First-principles data

| formula | symmetry | case | functional | remark | result |
|---|---|---|---|---|---|
| hydroxylated (0001) surface of wurtzite ZnO with 5.6 bridging OH groups per nm² | - | reaction OH* + aniline → NHPh* + H2O, 1.08 nm² cell | HSE06-D3(BJ)//r²SCAN+rVV10 | not checked against measurements; the polar slab has an unscreened field | E(adsorbed products) − E(separated reactants) -1.37 eV; energy of the separated products relative to the separated reactants -0.42 eV; byproduct desorption energy, E_des 0.95 eV |
| a single Sb adatom on Ag(111) | - | - | r²SCAN+rVV10 | not checked against measurements | E_ad, free-atom reference (negative for exothermic adsorption) -2.693 eV |
| gaseous Se(NH2)(NEtMe) | - | name: amido(ethylmethylamido)selenium | PBE0-D3(BJ)//ωB97X-D3(BJ) | not checked against measurements | first vertical ionization energy 8.35 eV |
| bare W(110) | - | reaction [C5H14NSi]* + HfCp2Cl2 → Cl* + [C5H14NSi]Hf(C5H5)2Cl* (HfCp2Cl2 = dichlorobis(cyclopentadienyl)hafnium) at a full inhibitor layer of (dimethylamino)trimethylsilane (bound by SiMe3(NMe2) → SiC5H14N* + ½ H2; 2.0 per nm²), 1.48 nm² cell, gas at 10 Pa | transition-state theory on r²SCAN+rVV10 | not checked against measurements; the top may be a constrained point on the way into the layer; with estimated vibrations | log10 of the forward prefactor in s⁻¹ at 250 °C, with the adsorbed state as the initial state 12.0; log10 of the rate constant from the adsorbed state in s⁻¹ at 250 °C -0.3 |
| CH3* on the Si-terminated RhSi(011) surface (MnP structure type, axes b < a < c) | - | - | optB88-vdW//rev-vdW-DF2 | the same calculation in rev-vdW-DF2 missed its lab check | adsorption energy (negative values indicate binding) -2.62 eV; formation energy relative to CH4(g) and H2(g) -0.21 eV |
| F-terminated bixbyite In2O3(111) (3.4 F nm⁻²) | - | reaction In* + 3 F* + 2 H(Me2amd)(g) → In vacancy + InF(Me2amd)2(g) + 2 HF(g) (Me2amd = N,N'-dimethylacetamidinate) at a top In atom (originally bonded to 3 O and 3 F), 1.78 nm² cell | rev-vdW-DF2//r²SCAN+rVV10 | r2SCAN+rVV10 missed its lab check on which materials etch | energy change of the overall reaction per etched atom 4.80 eV |
| bare α-Al2O3(0001) | - | C atom (in CH3; bonded to 3 H, and to Al of the surface) of reacted SiMe3(OH) (split into C2H7OSi (on Al and O) and CH3 (on Al)), coverage 0.73 per nm² | HSE06 ΔSCF on r²SCAN+rVV10 geometries | its lab check passed, but had no case like this; other products may be lower | BE(C 1s) relative to E_vac of the surface prior to adsorption (single-line experimental calibration) 288.16 eV |
| PCl3 adsorbate on Si(111) with a complete Si–H termination layer | - | coverage 0.87 per nm², intact | r²SCAN+rVV10 | not checked against measurements | E_ads (negative for stable adsorption) -0.33 eV |
| amorphous TiO2 with 4.1 OH per nm² | - | reaction Mo(MeCp)(CO)2(NO) → Mo(MeCp)(CO)(NO)* + CO (Mo(MeCp)(CO)2(NO) = dicarbonyl(methylcyclopentadienyl)(nitrosyl)molybdenum), 1.46 nm² cell, gas at 10 Pa | transition-state theory on r²SCAN+rVV10 | this method missed its lab check on sticking probabilities; one patch of a glass that a learned potential made; with estimated vibrations | log10 of the site-normalised net rate (s⁻¹) at 150 °C, parallel reactions not considered -7.2; log10 of the site-normalised net rate (s⁻¹) at 250 °C, parallel reactions not considered -6.2; log10 of the site-normalised net rate (s⁻¹) at 350 °C, parallel reactions not considered -5.6; log10 of the site-normalised net rate (s⁻¹) at 450 °C, parallel reactions not considered -5.1 |
| SiF3I(ads) → SiF2I(ads) + F(ads) on Si-terminated NbSi2(10-12) | - | - | RPBE//rev-vdW-DF2 | not checked against measurements | energy change of the surface reaction, each species adsorbed on its own -0.34 eV |
| cubic N1 Ti1 | Fm-3m, #225 | Ti vacancy (V(Ti)) diffusion, self-diffusion | r2SCAN meta-GGA | not checked against measurements; activation energies built on it missed their lab check | barrier to long-range 3D migration 3.86 eV |
| trigonal LiNbO3 | - | Ru interstitial (Ru(i)) | HSE06 hybrid DFT | a lower state may be missing; less sure for a partly filled d or f shell; the host's gap is unsure; the guest may have taken a host atom's site; this method missed its lab check | E(+/2+) - E_VBM 4.35 eV; E_CBM - E(+/2+) 0.88 eV; E(0/+) - E_VBM 4.62 eV; E_CBM - E(0/+) 0.61 eV |
| pair of identically oriented GaSe monolayers undergoing interlayer slip from AbbA BccB to AbbA CaaC stacking | - | sites lettered from the bottom, anions in capitals | r²SCAN+rVV10 | - | lattice constant (fixed at the monolayer value) 3.751 Å |
| amorphous oxide with a metal composition of In:Ga:Zn = 10:1:1 | - | In atom (bonded to 6 O; 3.69 Å from the defect) at interstitial H (charge -1; as a hydroxyl; nearest metals In at 2.6 Å, Ga at 2.7 Å, In at 2.7 Å, In at 3.1 Å and Zn at 3.2 Å) | r2SCAN meta-GGA | such values missed their lab check, which had only other elements; a learned potential made the glass; metals trap two of the electrons, and in HSE06 such forms are almost never as stable as charge +1; includes a lasting rearrangement of the glass | ¹¹⁵In quadrupolar coupling constant C_Q 127 MHz; quadrupole asymmetry parameter η 0.50 |
| an O vacancy near the interface of amorphous Al2O3 on amorphous InGaZn4O7 | - | 6.7 Å into the amorphous InGaZn4O7 from interface 2, total charge 0, reaction: the O vacancy + H2 → 2 H on its cations | r2SCAN meta-GGA | one path at one site in one model; not checked against measurements | E_IS relative to neutral site + H2(g) 0.64 eV; energy of the transition state with respect to the neutral site plus free H2 1.40 eV |
| tetragonal La1 Pd2 Si2 | I4/mmm, #139 | r2SCAN structure | r²SCAN+SOC | - | product of bulk resistivity and electron mean free path for current along a, with constant mean free path 15.5 ×10⁻¹⁶ Ω m²; (ρ₀λ)_c, constant mean free path 8.69 ×10⁻¹⁶ Ω m²; ρλ product (constant mean free path, from the direction-averaged conductivity) 12.3 ×10⁻¹⁶ Ω m² |
| cubic Al3 Sc1 | Pm-3m, #221 | Ga-for-Al substitution (Ga(Al)) | RPBE on r²SCAN geometries | not checked against measurements | heat of solution of gallium (references: bulk Ga and bulk Al) -0.03 eV |
| gas-phase reaction As(SiH3)3 → As(SiH3)2 + SiH3 | - | - | PBE0-D3(BJ) | - | As-Si bond distance to the departing ligand in the reactant complex 2.356 Å; overall Wiberg-Mayer bond order between the leaving ligand and the rest of the complex 0.99; reciprocal of the compliance constant of the bond that breaks 164 N/m; atoms-in-molecules (AIM) charge on the leaving ligand in the reactant 0.43 e; electronic dissociation energy to unrelaxed fragments 290 kJ mol⁻¹ |
| orthorhombic Rh2 Si1 | Pnma, #62 | single Rh self-diffusion hop by the vacancy mechanism, 2.77 Å jump with fractional vector 0.32, -0.5, 0.13, from the 4c Rh site whose nearest neighbor is Si at 2.47 Å to the 4c Rh site whose nearest neighbor is Si at 2.39 Å | DFT (PBEsol) | not checked against measurements | migration barrier 1.01 eV; saddle-point energy relative to the final state of the forward jump 0.98 eV |
| an adlayer of C6H6 on Ru/Si-terminated CsCl-type RuSi(110) | - | 0.97 nm² cell | r²SCAN+rVV10//rev-vdW-DF2 | not checked against measurements; at best metastable in rev-vdW-DF2; a forced packing, past saturation | ΔE_ads per adsorbate (mean, 3.1 nm^-2, negative = exothermic) 0.14 eV; ΔE_ads per adsorbate (mean, 4.1 nm^-2, negative = exothermic) 1.09 eV |
| gas-phase dissociative ionization e⁻ + Mo(EtCp)(NO) → Mo(NO) + EtCp⁺ + 2 e⁻ | - | - | r²SCAN-D4//ωB97X-D3(BJ) | not checked against measurements; a ground state's spin is unsure | thermochemical onset at 0 K 11.15 eV |
| NF3/(2×1)-O/Mo(110) with half a monolayer of threefold-site O | - | coverage 0.89 per nm², reacted: split into N (on Mo) and 3 × F (on Mo), 3 F-N bonds opened | vdW-DF2 | not checked against measurements; other products may be lower | adsorption energy of the reacted state relative to the gas-phase molecule (negative if exothermic) -10.05 eV |
| orthorhombic Hf1 O2 | Pca21, #29 | Ta-for-Hf substitution (Ta(Hf)), net spin 1 μB at charge 0 and 2 μB at charge -1 | r2SCAN meta-GGA | - | ΔQ (0/-1) 1.46 amu^½ Å; maximum displacement of any atom between the q = 0 and q = -1 geometries 0.12 Å |
| sinoite (Si2N2O) | - | O–vacancy defect pair (O(N)–V(N)), charge +1, spin 1/2, about C1 symmetry, nucleus: Si with 1 O at 1.62 Å and 2 N at 1.71 to 1.73 Å, 3.31 Å from the atom with the most spin | HSE06 hybrid DFT | this charge is never the stable one; the isotropic part lacks core polarization | ²⁹Si isotropic hf coupling (A_xx + A_yy + A_zz)/3 -240 MHz; axial component b of the ²⁹Si hyperfine tensor (A∥ = a + 2b) -18.7 MHz |